DFT results

r2SCAN meta-GGA run on La2 Ni1 S6 Si1 (P4/mmm) finished: DOS within ~0.2 eV of EF = 0.247 states/eV per atom
HSE06@PBE run on Ge1 N8 Sn5 (Pm), under +3% shear between [001] and [010] finished: theoretical bandgap = 1.2 eV
rev-vdW-DF2 run on K1 O6 Se1 Te1 (Imma) finished: DOS within ~0.4 eV of EF = 0.095 states/eV per atom
MACE-MPA-0 (machine-learned potential) run on Al1 Cu1 Mo3 Nb3 (R3), under +2.4% shear between [11-20] and [0001] finished: strain energy per atom = 3.248 meV per atom, σ_shear = 2.689 GPa
MACE-MPA-0 (machine-learned potential) run on Cr2VAs2I2 (C2/m) (remark: without LO-TO splitting) finished: top zone-centre optical mode = 220 1/cm
PET-OMAD-S (machine-learned potential) run on As2 B3 Ga1 N2 (Amm2) finished: volume per atom = 11 Å³ per atom
DFT (PBE) run on Co3 Fe1 S8 (R-3) finished: net magnetization = 0.2 μB/atom
DFT (PBEsol) run on rhodochrosite (manganese(II) carbonate) (R-3c), -1% [11-20] uniaxial strain finished: average lateral strain = 0.369 %
DFT-LDA run on O6 Se2 Ti1 Zr3 (Pm), at 3 gigapascals finished: orientationally averaged effective hole mass (harmonic average) = 0.516 m₀
DFT (PBEsol) run on SnGeSe2, sheet, +4% biaxial strain in its plane finished: orientationally averaged effective hole mass (harmonic average) = 0.313 m₀, strain energy per atom = 23.50 meV per atom, average in-plane stress (tensile positive) = 1.957 N/m
DFT (PBE) run on Al1 As3 In1 Sb1 (Imm2) finished: volume per atom = 30 Å³ per atom
DFT (PBE) run on Al3 As4 Ga4 N3 (R3m) finished: ΔHf = -0.2 eV/atom